We ran hybrid DFT (HSE06) on SrMgSi in Pnma, orthorhombic (-2% uniaxial strain along [100]) and found that its length of lattice vector a is 7.647 angstrom, its cell parameter along the b axis is 4.592 angstrom, its lattice parameter c is 8.521 angstrom, its volumetric mass density is 3.107 g cm⁻³, its average nearest-neighbor distance ⟨d_NN⟩ is 2.934 angstrom and its minimum first-shell coordination distance d_min of Mg is 2.790 angstrom.
When PdAl₂ in Fm3̄m, cubic (-1.5% biaxial strain in the (110) plane) is calculated with DFT (PBEsol), the calculated band-gap energy is 0.00 eV.
We ran DFT (r2SCAN) on Nb₃Ru₅Ni₄ in Pmmm, orthorhombic (-3% biaxial strain in the (100) plane, other dimensions held) and found that its density of electronic states g(E) within roughly 0.4 eV on either side of the Fermi level is 0.724 states/eV per atom, its strain energy per atom is 47.77 meV per atom and its average in-plane normal stress (+ tensile, − compressive) is -20.55 GPa.
When BaGa₂PbO₆ in R3̄, rhombohedral is calculated with hybrid DFT (HSE06), the calculated band-gap energy is 3.77 eV.
When CdAl₄SbAs₃Se in Pm, monoclinic (+2.25% biaxial strain in the (100) plane, other dimensions held) is calculated with hybrid DFT (HSE06), the average nearest-neighbor distance ⟨d_NN⟩ is 2.519 angstrom, the minimum first-shell coordination distance d_min of Cd is 2.652 angstrom and the distance from cadmium to the furthest atom in its first coordination sphere is 2.798 angstrom.
We ran PBEsol+SOC on PuRu in Pm3̄m, cubic (+2.4% uniaxial strain along [110]) (remark: doubtful) and found that its magnetic moment is 1.92 μ_B/atom.
When C10H4F3NO2S in P21/c (at 2 GPa) is calculated with r2SCAN+D3(BJ) (remark: doubtful), the hole eff. mass (directional harmonic avg.) is 4.528 m₀.
We ran r2SCAN+rVV10 on BaSrLa₂CoTe₂O₁₂ in R3, rhombohedral and found that its magnetic moment is 0.16 μ_B/atom.